- amorphous Si3N4 with surface densities of 4.3 NH2 and 4.3 NH per nm², reaction RuCpEt(CO)2 → Ru(C5H5)Et(CO)* + CO (RuCpEt(CO)2 = dicarbonyl(cyclopentadienyl)(ethyl)ruthenium) at a full inhibitor layer of acetylacetone (enol) (bound by Hacac + NH2* → C5H7O2* + NH3; 3.4 per nm²), A = 1.16 nm² per cell: HSE06-D3(BJ)//r2SCAN+rVV10 (remark: not checked against measurements; a structure isn't fully relaxed; from a constrained structure, not a true saddle; its edge-sharing tetrahedra may be unusually reactive; one patch of a glass that a learned potential made; the slab has a lower form) apparent activation energy relative to the separated reactants 7.08 eV, activation barrier relative to the adsorbed state 7.74 eV, change in transition-state energy on inhibition, inhibited minus uninhibited, most favourable site on each surface 5.75 eV
- the reaction IrCl(CO)3* + Zn(C2H5)* → Zn(C2H5)Cl* + Ir(CO)3* on Ir(111): optB88-vdW//rev-vdW-DF2 (remark: the same calculation in rev-vdW-DF2 missed its lab check; no saddle, and the path may rise further) energy barrier of the proposed pathway from the isolated adsorbed reactants 0.00 eV
- amorphous InGaZnO4 of low density (5.53 g/cm³), In atom (bonded to 6 O; to 5 O without the defect; 3.97 Å from the defect) at an O vacancy (charge 0; the missing O was bonded to 2 In and 2 Zn; nearest metals In at 1.6 Å, In at 1.9 Å, Zn at 2.4 Å, Zn at 3.1 Å and Ga at 3.6 Å): DFT (r2SCAN) (remark: such values missed their lab check, which had only other elements; a learned potential made the glass) QCC C_Q for In-115 284 MHz, quadrupolar asymmetry 0.50
- amorphous MoO3 with 4.1 OH per nm² (a model of molybdenum's native oxide), reaction [C6H6N]* + HfCl4 → Cl* + [C6H6N]HfCl3 at a full inhibitor layer of aniline (bound by aniline + OH* → C6H6N* + H2O; 2.7 per nm²), 1.46 nm² cell: HSE06-D3(BJ)//r2SCAN+rVV10 (remark: not checked against measurements; one patch of a glass that a learned potential made) ΔE, separated reactants → separated products 0.47 eV
- GeSbTi in P4/nmm, tetragonal, r2SCAN-optimized geometry: r2SCAN + spin-orbit coupling ballistic-limit conductance per cross-sectional area, current crossing the (001) plane 0.250 ×10¹⁵ S/m², ballistic-limit conductance per cross-sectional area, current crossing the (100) plane 0.551 ×10¹⁵ S/m², ballistic-limit conductance per cross-sectional area, current crossing the (110) plane 0.473 ×10¹⁵ S/m², ballistic-limit conductance per cross-sectional area, current crossing the (101) plane 0.508 ×10¹⁵ S/m², ballistic-limit conductance per cross-sectional area, current crossing the (111) plane 0.464 ×10¹⁵ S/m²
- bare RuAl(110), surface Ru atom (bonded to 6 Al and 4 Ru, and to Br of the adsorbate; 0.1 Å above the adsorbate-free surface's top heavy atom) beside intact adsorbed HBr, coverage 1.00 per nm²: r2SCAN ΔSCF on r2SCAN+rVV10 geometries (remark: its lab check passed, but had no case like this; its calibration, in a metal, may not carry over; at best metastable, as a reacted form is lower) Ru 3d5/2 binding energy (referenced to the Fermi level, calibrated to one measured line) 278.74 eV
- gas-phase dissociation Fe(acac) → Fe + acac, acac: acetylacetonato: B2GP-PLYP-D3(BJ)//ωB97X-D3(BJ) (remark: not checked against measurements; a ground state's spin is unsure) dissociation energy at 0 K 3.46 eV
- zinc-blende GaP in F-43m, cubic, Ga-site As, defect charge +2, concentration 1e20 cm⁻³, carrier-phonon scattering not included: r2SCAN + T-matrix and Boltzmann transport (remark: this method missed its lab check on dopants that give free carriers; the defect's scattering is probably a little low) average rate of phonon scattering by defects at 0.5 THz 0.0017 ns⁻¹, average rate of phonon scattering by defects at 1 THz 0.030 ns⁻¹, average rate of phonon scattering by defects at 1.5 THz 0.15 ns⁻¹, average rate of phonon scattering by defects at 2 THz 0.82 ns⁻¹, average rate of phonon scattering by defects at 3 THz 27 ns⁻¹
- magnesium-doped tetragonal Hf0.5Zr0.5O2 (space group P42/nmc) with Mg on 3.12% of its cation sites and compensating vacancies on 1.56% of its O sites, coherent with the (111) plane of the polar phase at -1% biaxial strain, in its own most stable orientation, one SQS supercell (Zr16Hf15MgO63): DFT-PBEsol (remark: not checked against measurements; the tetragonal cell is distorted, and is tetragonal only on average) mean electronic dielectric constant 5.28
- alpha-quartz O2Si, Si-site B paired with a vacancy on the O sublattice, N↑ − N↓ equivalent to 0 μB at q = +1 and 1 μB at q = 0, higher-lying local minimum at q = +1: HISS (remark: such values missed their lab check) emission bandwidth at 0 K for hole capture by a center of charge 0 0.77 eV
- heavily P-doped 4H-SiC (P6_3mc) with 6.25% substitution on the C sublattice (3.0×10²¹ cm⁻³), periodic array of neutral dopants, site beside 4 Si (hexagonal), at the undoped r2SCAN lattice, site symmetry 3m: DFT (r2SCAN) (remark: not checked against measurements; another form is close in energy, and other methods may prefer it) mean bond distance between the phosphorus atom and its first neighbours 2.151 Å, deviation of the phosphorus position from the ideal site 0.06 Å, average distance from the original host atom to its nearest neighbors before substitution 1.886 Å, ⟨Δa/a⟩ expected on full cell relaxation 1.253 %, Δc/c upon cell relaxation 1.397 %, relative linear expansion perpendicular to c expected on cell optimization 1.180 %
- an adatom of Ti on free-standing monolayer SnO: rev-vdW-DF2 (remark: the electrons may not be bound; the same atoms are lower as another defect; one charge is never the lowest in HSE06 (negative U); an unsure charge correction; such values missed their lab check) (-/2-) CTL above the VBM 3.54 eV, (-/2-) CTL below the CBM -0.50 eV, Fermi-level position of the -1/-2 charge-state transition, with the vacuum level as zero -2.04 eV